PBEsol (partly with r2SCAN force constants) + T-matrix and Boltzmann transport run on ZnInGaO4 (R3m), Nb on Zn's site, ordered model, charge +3, no free-carrier scattering, 1e20 defects/cm³ (remark: the same calculation in r2SCAN missed its lab check on dopants that give free carriers; the real, disordered material conducts heat much less well) finished: average defect scattering rate of 1 THz phonons from mass contrast alone = 0.020 ns⁻¹, average defect scattering rate of 1.5 THz phonons from mass contrast alone = 0.13 ns⁻¹